{"compound": "Ti2InGe", "space_group": "P4/mmm", "method": "r2SCAN", "DOS near E_F (about ±0.2 eV) [states/eV per atom]": 0.463, "mean Fermi velocity ⟨v_F⟩ [10⁵ m/s]": 4.076, "G_VRH [GPa]": 39.08, "aggregate Young's modulus Y (VRH) [GPa]": 105.3, "elastic stiffness coefficient c11 [GPa]": 203.0, "elastic stiffness coefficient c12 [GPa]": 67.04}